Simulation summary

crystal	symmetry	case	method	remark	result
LiMoS2	P-1	-	r2SCAN meta-GGA	-	total magnetic moment per atom 0.00 μB per atom
FeReZr	Amm2	-	r²SCAN+rVV10	-	specific surface energy of the easiest face in its most favourable termination 2.46 J m-2
Cd$_{5}$Te$_{4}$S	P3m1	-	G0W0 from r²SCAN (with r²SCAN's spin-orbit coupling added)	-	calculated direct bandgap E$_{g}$,dir (G0W0 with SOC) 0.98 eV; calculated difference between the direct and fundamental band gaps (G0W0+SOC) 0.00 eV
LiRh4Al3	I4/mmm	(114) surface	the study of adsorption in HSE06+D4 (starting from r²SCAN's structures)	-	E$_{ads}$(H) from HSE06+D4 -0.86 eV; E$_{ads}$(S) from HSE06+D4 -2.02 eV; HSE06+D4 adsorption energy difference (H minus S) 1.17 eV
hexagonal InGdO$_{3}$	-	-	r²SCAN+rVV10	-	shear elastic modulus 61 GPa; modulus of elasticity in tension 163 GPa
SnCu$_{2}$BaS$_{4}$(11$\bar{2}$1) slab	P3$_{1}$21	-	r²SCAN+rVV10	may be polar	surface energy per unit area 0.71 J m-2
Al$_{4}$V$_{2}$Sc	I4/mmm	-	r2SCAN meta-GGA	-	total magnetic moment per atom 0.00 μB per atom
Sc$_{4}$Ge$_{2}$C	I4/mmm	-	DFT (PBEsol)	-	shear elastic modulus 64 GPa; modulus of elasticity in tension 157 GPa
GaIn$_{7}$Sb$_{8}$	F$\bar{4}$3m	-	HSE06+D3	-	mean atomic volume 32.6 Å^3/atom
ZnSrO$_{2}$	Pnma	neutral O vacancy	r2SCAN meta-GGA	-	total magnetic moment change ΔM upon vacancy formation 0.00 Bohr magnetons
Ba3AlSb3	Cmce	-	G0W0 from r²SCAN (with r²SCAN's spin-orbit coupling added)	-	calculated direct bandgap E$_{g}$,dir (G0W0 with SOC) 1.08 eV; calculated difference between the direct and fundamental band gaps (G0W0+SOC) 0.00 eV
Be$_{3}$Ta	R$\bar{3}$m	-	DFT-LDA	-	mean atomic volume 9.9 Å^3/atom
LaYO$_{4}$	Cm	-	r2SCAN meta-GGA	-	Wulff shape flatness 1.08
Hf$_{6}$CuN$_{4}$(01$\bar{1}$8) slab	R$\bar{3}$m	-	r2SCAN meta-GGA	-	surface energy per unit area 1.83 J m-2
Pt$_{7}$Co$_{5}$	Cm	-	r2SCAN meta-GGA	-	maximum atomic magnetic moment μ$_{max}$ 2.23 Bohr magnetons; saturation magnetization 0.89 T; unsigned degree of spin polarisation at E$_{F}$ 42 %; FM stabilisation energy against the most favourable competing order 20 meV per magnetic atom
cubic Laves phase Ir$_{2}$Zr(111) slab	-	-	r2SCAN meta-GGA	-	surface energy per unit area 2.37 J m-2